Simulation summary

PBE0@PBE predicts that neutral Ge(Sn) in rhombohedral ordered Sn1.5Ge1.5N4 (No. 146) (28-atom cell) has a calculated widest gap near the Fermi level of 2.083 eV and a calculated gap between filled and empty levels of 2.083 eV.
hybrid DFT (HSE06) predicts that neutral Se(Mo) (site 1 of 3) in orthorhombic ordered W0.25Mo0.75Se2 (No. 25) (24-atom cell) (remark: doubtful: the moment doesn't fit the electron count, so bands are partly filled on this k-mesh) has a calculated widest gap near the Fermi level of 0.279 eV, a calculated gap between filled and empty levels of 0.000 eV, a net spin moment of the cell of 1 μB and a largest spin moment on one atom of 0.542 μB.